Simulation summary

Cu (copper) (space group Fm-3m), ordered alloy with Be substituting for 1 of 16 Cu atoms, neutral Cu15Be cell with Im-3m symmetry, [110] tension, lateral contraction and shears free to relax; DFT-r2SCAN; d(Cu–Be) of the most stretched bond at tensile strain ε = 10%: 2.830 Å